Simulation summary

monoclinic ZrO2 (space group P21/c), S_O, O site, CN = 3 (Zr), d_avg = 2.09 Å, M = 0 μB (q = +6), 1 μB (q = +5), metastable at q = +5
functional: r2SCAN
remark: it has rearranged away from the named sites; one charge is never the lowest (negative U); an unsure charge correction; from an extrapolated curve; such barriers missed their lab check, and real ones can be far lower
classical electron capture barrier at charge +6 from the configuration coordinate diagram: 0.02 eV
Marcus-theory energy barrier to electron capture, initial charge +6: 0.01 eV

amorphous 1:3:6 indium-gallium-zinc oxide, In atom (with a share of the trapped electrons; neighbours O at 2.18, 2.25, 2.32 and 2.45 Å; nearest metal Zn at 2.91 Å; 2.85 Å from the defect) at an O vacancy holding one H (charge -1; as H on metal; the missing O was bonded to 1 In, 1 Ga and 2 Zn; nearest metals Ga at 1.9 Å, Zn at 2.0 Å, Zn at 2.3 Å, In at 2.9 Å and Zn at 3.5 Å)
functional: HSE06 on r2SCAN geometries
remark: such values missed their lab check, which had only other elements; a learned potential made the glass; it may ionize in a larger cell; metals trap two of the electrons, and in HSE06 such forms are almost never as stable as charge +1
¹¹⁵In quadrupolar coupling constant C_Q: -285 MHz
ηQ: 0.83

Si-O bond breaking by HF + H3O⁺ (aqueous, SiO_xN_y cluster model Si(NHSiH3)(OSiH3)(OH)-OSiH3), with 3 extra water molecules treated explicitly, 1 mol L⁻¹ preassembled etchant, via an associative pathway
functional: r2SCAN-D4/SMD//B3LYP-D4
remark: this method missed its lab check; the change with temperature is unreliable
log10 of the Eyring rate constant per bond (s⁻¹) at 80 °C and 1 M preassociated etchant: 5.3

(Be, Ti)-codoped w-AlN with Be on 25% and Ti on 25% of cation sites, zero pressure, one Al24Be12Ti12N48 SQS
functional: HSE06
remark: linear only in small strains
piezoelectrically stiffened longitudinal sound velocity along the c axis: 7.98 km/s